compound	case	theory	remark	result
nitrogen on the oxygen site near the interface of a-HfO2 on a-InGa3Zn2O8	5.5 Å from interface 1 in a-HfO2, coordinated by 4 Hf	HSE06	one site in one model; includes a wider rearrangement of the stack; not converged with the cell's size; this method missed its lab check	effective correlation energy U (charge +4) 0.65 eV; effective correlation energy U (charge +3) -0.58 eV
H interstitial near the interfaces of Hf0.5Zr0.5O2 on SiO2 on Si(001)	first SiO2/Hf0.5Zr0.5O2 interface (no. 2), 1.7 Å into the amorphous SiO2, 1 O bonding in the +1 charge state, 2 Hf bonding in the -1 charge state	HISS	one site in one model; its depth differs with its charge; the same calculation in HSE06 missed its lab check	effective correlation energy U (charge 0) -4.57 eV
V_Si near the SiO2/Si0.5Ge0.5(001) interface (Si0.5Ge0.5 strain-relaxed)	4.9 Å into Si0.5Ge0.5 from interface no. 2, site having 2 Ge and 2 Si atoms as bonding partners	HSE06	one site in one model; a nearby site is lower; a lower state of another sort isn't counted; not converged with the cell's size; this method missed its lab check	effective correlation energy U (charge 0) 0.82 eV
interstitial O in amorphous Ga-Zn oxide (Ga:Zn = 5:1)	at a site where it rests at charge 0 as a peroxide ion, with O bonded to Ga at 2.00 Å, Zn at 2.32 Å, and O bonded to Ga at 1.89 Å, Ga at 1.93 Å	r2SCAN	a learned potential made the glass; not checked against measurements, and a related check on crystals missed; a single hole may be bound too weakly; one site in one model	effective correlation energy U -0.23 eV
Si vacancy near the interface of nitridated SiO2 with the polar faces of 4H-SiC	6.4 Å into the 4H-SiC from interface 2, the C face, (000-1), of 4H-SiC against nitrided SiO2, at a site bonded to 4 C	TASK	one site in one model; the same calculation in HSE06 missed its lab check	effective correlation energy U (charge -2) 0.44 eV; effective correlation energy U (charge -3) 0.49 eV
a Si vacancy near the interface of SiO2 on Si0.75Ge0.25(001) strained to Si	2.2 Å into the Si0.75Ge0.25 from interface 1, at a site bonded to 1 Ge + 3 Si	TASK	one site in one model; includes a wider rearrangement of the stack; the carrier is trapped on other atoms nearby; its rebonding leaves an atom further out short of a bond; not converged with the cell's size; the same calculation in HSE06 missed its lab check	effective correlation energy U (charge -1) 0.54 eV
an As vacancy near the interface of Al2O3 on cation-terminated In0.5Ga0.5As(001)	7.9 Å into the In0.5Ga0.5As from interface 1, the upper cation-terminated (001) face of In0.5Ga0.5As against Al2O3, at a site bonded to 2 Ga + 2 In	HSE06	one site in one model; not converged with the cell's size; this method missed its lab check	effective correlation energy U (charge 0) -0.08 eV; effective correlation energy U (charge -1) 0.47 eV
near-interface O_i at the GaN(0001)/Al2O3 interface	0.0 Å into the GaN from interface 2, the N face, (000-1), of GaN against Al2O3, bonded to 3 Ga at charge +2, bonded to 3 Al at charge -2	TASK	one site in one model; includes a wider rearrangement of the stack; the defect moves or rebonds away from this site; its depth differs with its charge; the same calculation in HSE06 missed its lab check	effective correlation energy U (charge +1) -0.84 eV
nitrogen on the oxygen site near the interface of a-Al2O3 on a-InGaZnO4	site with 2 Al and 2 In neighbors in amorphous Al2O3, 0.4 Å away from interface 2	r2SCAN	one site in one model; includes a wider rearrangement of the stack; not converged with the cell's size; an unsure charge correction; the same calculation in HSE06 missed its lab check	effective correlation energy U (charge +4) 0.77 eV; effective correlation energy U (charge +3) -0.44 eV
gallium vacancy near the interface of SiO2 with the two polar faces of GaN	d = 3.9 Å from interface 2 into GaN, (000-1) N-face of GaN abutting SiO2, NN: 4 N	HSE06	one site in one model; the defect moves or rebonds away from this site; not converged with the cell's size; an unsure charge correction; this method missed its lab check	effective correlation energy U (charge +3) 1.06 eV; effective correlation energy U (charge +2) 0.27 eV
V_Si close to the interface of Si grown pseudomorphically on Si0.75Ge0.25(001)	depth 2.1 Å in Si0.75Ge0.25 from interface 1, 4 Si nearest neighbours	TASK	one site in one model; a nearby site is lower; a lower state of another sort isn't counted; the same calculation in HSE06 missed its lab check	effective correlation energy U (charge +1) 0.12 eV; effective correlation energy U (charge 0) 0.55 eV; effective correlation energy U (charge -1) 0.03 eV
interstitial H near the interface of GeO2 on Ge(110)	0.9 Å into the amorphous GeO2 from interface 2, bonded to 1 O at charge +1, bonded to 1 O at charge -1	HSE06	one site in one model; includes a wider rearrangement of the stack; the H stays a proton, with its electrons on the stack's own atoms; this method missed its lab check	effective correlation energy U (charge 0) -0.41 eV
oxygen at an interstitial site near the junction of orthorhombic-phase HfO2(100) and amorphous SiO2	z = 4.8 Å into a-SiO2 (z = 0 at interface 1), nearest bonded atoms 2 Si at q = 0 and 2 Si at q = -2	HISS	one site in one model; the defect moves or rebonds away from this site; its depth differs with its charge; the same calculation in HSE06 missed its lab check	effective correlation energy U (charge -1) -0.63 eV
gallium vacancy near the interface of Si3N4 with the two polar faces of Al0.25Ga0.75N	at 5.8 Å into Al0.25Ga0.75N off interface 1, the Al0.25Ga0.75N (0001) metal-polar face bordering Si3N4, with bonds to 4 N	HISS	one site in one model; the defect moves or rebonds away from this site; a broken-symmetry spin state; the same calculation in HSE06 missed its lab check	effective correlation energy U (charge +2) -0.19 eV; effective correlation energy U (charge +1) 0.39 eV
interstitial O near the interface of amorphous Al2O3 on amorphous InGaZn4O7	0.3 Å into the amorphous Al2O3 from interface 2, bonded to 3 Al at charge 0, bonded to 3 Al at charge -2	HISS	one site in one model; the defect moves or rebonds away from this site; not converged with the cell's size; the same calculation in HSE06 missed its lab check	effective correlation energy U (charge -1) -0.59 eV
gallium vacancy in the vicinity of the interface between a pseudomorphic Al0.25Ga0.75N layer and GaN(0001)	1.6 Å into Al0.25Ga0.75N off interface 1, where GaN presents its Ga face (0001) to Al0.25Ga0.75N, 4×N coordination	TASK	one site in one model; the defect moves or rebonds away from this site; a broken-symmetry spin state; the same calculation in HSE06 missed its lab check	effective correlation energy U (charge +2) -0.58 eV; effective correlation energy U (charge +1) 0.12 eV
an As vacancy near the interface of pseudomorphic In0.5Ga0.5As on InP(001)	3.7 Å into the In0.5Ga0.5As from interface 1, at a site bonded to 2 Ga + 2 In	HSE06	one site in one model; the defect moves or rebonds away from this site; not converged with the cell's size; this method missed its lab check	effective correlation energy U (charge -2) -0.24 eV
N on O's site near the interface of amorphous Al2O3 on amorphous InGa3Zn2O8	2.5 Å into the amorphous InGa3Zn2O8 from interface 1, at a site bonded to 2 Ga + 2 Zn	HSE06	one site in one model; includes a wider rearrangement of the stack; this method missed its lab check	effective correlation energy U (charge 0) -0.36 eV
oxygen vacancy (V_O) in the vicinity of the HfO2/GaAs(110) interface	5.4 Å deep in a-HfO2 from interface 1 (top (110) surface of GaAs), 3-fold Hf-coordinated site	HISS	one site in one model; not converged with the cell's size; a lower structure may be missing; the same calculation in HSE06 missed its lab check	effective correlation energy U (charge +1) -0.14 eV
O interstitial near the interfaces of HfO2 on SiO2 on Si(001)	0.6 Å from interface 1 into the Si, upper Si(001)–SiO2 interface, q = 0: bonded to 2 Si, q = -2: bonded to 2 Si	r2SCAN	one site in one model; its rebonding leaves an atom further out short of a bond; the defect moves or rebonds away from this site; not converged with the cell's size; its depth differs with its charge; the same calculation in HSE06 missed its lab check	effective correlation energy U (charge -1) -2.13 eV
near-interfacial O_i defect in an a-ZrO2/a-Al2O3 stack	at a depth of 0.9 Å in amorphous Al2O3 from interface 1, bonded to 2 Al + 1 Zr for q = +2 and to 3 Al for q = -2	HISS	one site in one model; the defect moves or rebonds away from this site; not converged with the cell's size; its depth differs with its charge; the same calculation in HSE06 missed its lab check	effective correlation energy U (charge 0) 2.43 eV; effective correlation energy U (charge -1) -2.31 eV
interstitial O near the interface of amorphous HfO2 on amorphous InGaZnO4	1.1 Å into the amorphous InGaZnO4 from interface 1, bonded to 1 Hf + 1 O + 1 Zn at charge +2, bonded to 2 In + 1 Zn at charge -2	HISS	one site in one model; includes a wider rearrangement of the stack; the defect moves or rebonds away from this site; not converged with the cell's size; the same calculation in HSE06 missed its lab check	effective correlation energy U (charge +1) -0.29 eV; effective correlation energy U (charge 0) -0.35 eV; effective correlation energy U (charge -1) 1.08 eV
Zn on Si's site near the interface of amorphous SiO2 on amorphous InGaZnO4	1.0 Å into the amorphous SiO2 from interface 1, at a site bonded to 4 O	HISS	one site in one model; includes a wider rearrangement of the stack; involves a charge at which the stack's own anions bond to each other; not converged with the cell's size; the same calculation in HSE06 missed its lab check	effective correlation energy U (charge +1) 2.00 eV; effective correlation energy U (charge 0) -2.45 eV
V_As near the interface of coherently strained In0.5Al0.5As on In0.5Ga0.5As(001)	6.6 Å into In0.5Ga0.5As from interface no. 1, site having 2 Ga and 2 In atoms as bonding partners	HSE06	one site in one model; this method missed its lab check	effective correlation energy U (charge +2) -0.58 eV; effective correlation energy U (charge +1) 1.35 eV